{"formula": "calcium bismuth oxide (CaBi2O6)", "sg": "#162", "xc": "HSE06 hybrid DFT", "formation energy from the elements [eV atom⁻¹]": -1.34}
{"formula": "CaHN", "sg": "#62", "xc": "r2SCAN meta-GGA", "remark": "without LO-TO splitting", "highest phonon wavenumber at q = 0 (without LO–TO splitting) [1/cm]": 3357}
{"formula": "calcium niobium oxide (Ca5NbO6)", "sg": "#12", "case": "[100] axis strained uniaxially by +2.4%", "xc": "PET-OMat-S (machine-learned potential)", "minimum optical phonon frequency ω_min at the Γ point (imaginary modes negative) [1/cm]": 141.2}
{"formula": "intermetallic Pt4Pd", "sg": "#166", "xc": "GGA-PBEsol", "remark": "without LO-TO splitting", "highest phonon wavenumber at q = 0 (without LO–TO splitting) [1/cm]": 210}
{"formula": "CaAuO2", "sg": "C2/m", "xc": "RPA@r2SCAN", "remark": "doubtful: it includes the strain energy of another functional's geometry", "formation energy from the elements [eV atom⁻¹]": -1.66}
{"formula": "cesium cadmium tin telluride (Cs2Cd2SnTe4)", "sg": "#12", "xc": "DFT-LDA", "hole effective mass (harmonic mean over directions) [m_0]": 0.721}
{"formula": "intermetallic GaAg3", "sg": "#187", "case": "in the unit cell of AuAg3", "xc": "LDA+SOC", "electronic DOS in a window of about ±0.2 eV centered on the Fermi energy [states/eV per atom]": 0.240}
{"formula": "BiO4Rb2Sb", "sg": "#5", "case": "[100] axis strained uniaxially by -1.5%", "xc": "r2SCAN+SOC", "mean atomic volume [A^3/atom]": 21.1}
{"formula": "In3Se2S2", "sg": "C2/m", "xc": "r2SCAN meta-GGA", "minimum optical phonon frequency ω_min at the Γ point (imaginary modes negative) [1/cm]": 58.82}
{"formula": "HgSSeZn", "sg": "#186", "xc": "GGA-PBEsol", "mean atomic volume [A^3/atom]": 23.8}
{"formula": "BeHgMg2Te6Zn2", "sg": "#5", "xc": "optPBE-vdW", "mean atomic volume [A^3/atom]": 31.2}
{"formula": "lithium titanium nitride (Li2TiN2)", "sg": "#164", "xc": "r2SCAN+D3(BJ)-ATM", "mean atomic volume [A^3/atom]": 8.6}
{"formula": "ordered SnS1.75Se0.25", "sg": "#160", "case": "at a pressure of 6 GPa", "xc": "r2SCAN meta-GGA", "mean atomic volume [A^3/atom]": 21.6}
{"formula": "Cl6K2Si", "sg": "#225", "xc": "GGA-PBEsol", "B0 [GPa]": 16}
{"formula": "SrPtWO6", "sg": "P312", "xc": "HSE06 hybrid DFT", "calculated smallest valence-to-conduction band gap at the same k-point [eV]": 3.530}
{"formula": "Hg4MgSTe4", "sg": "#44", "case": "[001] axis strained uniaxially by -3%", "xc": "N12", "minimum optical phonon frequency ω_min at the Γ point (imaginary modes negative) [1/cm]": 12.11}
{"formula": "Ca2PF", "sg": "Pmmn", "case": "+1% biaxial strain in the (001) plane", "xc": "GW (G₀W₀@HSE06)", "calculated energy band gap [eV]": 2.69}
{"formula": "BeZn3Te4", "sg": "P-43m", "case": "+3% biaxial strain in the (001) plane, other dimensions held", "xc": "GGA-PBEsol", "remark": "without LO-TO splitting", "highest phonon wavenumber at q = 0 (without LO–TO splitting) [1/cm]": 389}
{"formula": "cadmium aluminum oxide (Cd2Al2O5)", "sg": "#160", "xc": "r2SCAN meta-GGA", "mean atomic volume [A^3/atom]": 11.7}
{"formula": "Cu2CdSnS2Te2", "sg": "Fmm2", "case": "at 1 GPa", "xc": "GGA-PBEsol", "electronic DOS in a window of about ±0.2 eV centered on the Fermi energy [states/eV per atom]": 0.078}
{"formula": "intermetallic Zr3Au", "sg": "#123", "case": "in the unit cell of Nb3Au", "xc": "MS2", "electronic DOS in a window of about ±0.2 eV centered on the Fermi energy [states/eV per atom]": 1.165, "average Fermi velocity [10⁵ m/s]": 3.498}
{"formula": "Al3Bi2GaP2", "sg": "#160", "case": "(0001)-plane biaxial strain: +1.5%, cell clamped out of plane", "xc": "SG4", "remark": "without LO-TO splitting", "highest phonon wavenumber at q = 0 (without LO–TO splitting) [1/cm]": 410}
{"formula": "intermetallic ScFe2In", "sg": "#225", "xc": "GGA-PBEsol", "crystal density [g/cm^3]": 7.446, "average nearest-neighbour interatomic distance [angstrom]": 2.699, "lattice constant a [angstrom]": 6.233, "average distance from the Sc site to its 8 nearest neighbors [angstrom]": 2.699}
{"formula": "tantalum gallium silicide (Ta6GaSi)", "sg": "#200", "xc": "DFT-LDA", "mean atomic volume [A^3/atom]": 16.3}